Simulation summary

| crystal | symmetry | functional | offset of the lowest direct gap above the band gap computed with DD-r²SCANH [eV] |
|---|---|---|---|
| ScInSe2 | No. 166 | DD-r²SCANH with spin-orbit coupling | 0.72 |
| BaSc2Se4 | No. 227 | DD-r²SCANH with spin-orbit coupling | 0.14 |